DFT results

compound & space group & functional & result \\
\hline
BaCaSe2 & R-3m & r²SCAN+rVV10 & enthalpy of formation -2.33 eV/atom \\
Ca$_2$Pd$_3$Si$_5$ & Ibam & r2SCAN meta-GGA & 400–700 nm absorption cross section per volume of a sphere in water in the small-particle limit 21 μm²/μm³; 700–1350 nm absorption cross section per volume of a sphere in water in the small-particle limit 6.1 μm²/μm³ \\